DFT results

Within r²SCAN, Mo5Ta2 (10-11) in R-3m (slab thickness = 11.4 Å) is found to have a mean distance to the closest neighbouring atom of 2.638 Å, a height difference between the highest and lowest nuclei in the film of 10.43 Å and a minimum interatomic distance of 2.527 Å.